Calculations on tetragonal BaCa4Cd (space group P4/mmm) (+1.5% (001) biaxial strain) with AM05 yield a density of states within about 0.2 eV of the Fermi level of 1.014 states/eV per atom, an energy relative to the unstrained cell of 0.746 meV/atom and a mean in-plane stress, positive in tension of 0.335 GPa.
With vdW-DF3-opt1, we obtain for tetragonal BaGeSi2Zn (space group I-4m2) a density of states within about 0.2 eV of the Fermi level of 0.359 states/eV per atom.
Calculations on tetragonal EuIr2Ti2 (space group I4/mmm) with LDA (VWN) yield a density of states within about 0.2 eV of the Fermi level of 1.438 states/eV per atom, a spin polarisation near the Fermi level of 40.95 % and a largest spin moment on one atom of 6.630 μB.
With DFT-PBEsol, we obtain for TiRu6Rh (space group Fm-3m) a density of states within about 0.2 eV of the Fermi level of 0.976 states/eV per atom, a shear modulus (Hill average) of 158.6 GPa, a Young's modulus (Hill average) of 405.4 GPa, an elastic constant C11 of 443.0 GPa, an elastic constant C12 of 235.8 GPa and an elastic constant C44 of 210.9 GPa.
With DFT (r2SCAN), we obtain for VWTiRu (space group F-43m) a density of states within about 0.2 eV of the Fermi level of 0.561 states/eV per atom, a mean Fermi velocity of 4.645 10⁵ m/s, a shear modulus (Hill average) of 76.07 GPa, a Young's modulus (Hill average) of 206.4 GPa, an elastic constant C11 of 379.2 GPa and an elastic constant C12 of 171.0 GPa.
Experiment gives unstrained MnNi3 (Pm-3m) an ordered moment of 3.2 μB (for Mn, ordered alloy). With rVV10+SOC, we obtain for Cu3Au-type MnNi3 (under uniaxial strain of -2% in the [110] direction) a density of states within about 0.2 eV of the Fermi level of 1.077 states/eV per atom, a largest spin moment on one atom of 3.083 μB and a largest orbital moment on one atom, in size of 0.023 μB.
Calculations on orthorhombic Pt5Re (space group Cmmm) with WC yield a density of states within about 0.2 eV of the Fermi level of 1.075 states/eV per atom.
Calculations on ScZrRuAu (space group P4mm) (on the lattice of ScZrRuRh) with rev-vdW-DF2 yield a density of states within about 0.2 eV of the Fermi level of 0.663 states/eV per atom.
Calculations on trigonal ReS2Se2Ta (space group P3m1) with HSE06+D3(BJ) yield a density of states within about 0.2 eV of the Fermi level of 0.512 states/eV per atom.
With hybrid DFT (HSE06), we obtain for orthorhombic Au3Ca2Ga (space group Pmm2) (lattice fixed to that of Ba2Au3Ga) (remark: doubtful) a density of states within about 0.2 eV of the Fermi level of 0.448 states/eV per atom.
Calculations on trigonal Co2MgSi2Sr (space group P-3m1) with HSEsol yield a density of states within about 0.2 eV of the Fermi level of 0.422 states/eV per atom, a spin polarisation near the Fermi level of -17.84 % and a largest spin moment on one atom of 1.709 μB.
With GFN1-xTB (tight binding), we obtain for trigonal S2Se2TiW (space group P-3m1) (under 6 GPa pressure) a density of states within about 0.2 eV of the Fermi level of 0.826 states/eV per atom.